Simulation summary

Within r2SCAN, amorphous Ta0.6Ti0.4O2.3/4H-SiC (remark: a learned potential made the glass) is found to have an insulator density of 5.520 g/cm3 and an ε_∞ of the gate dielectric of 4.055.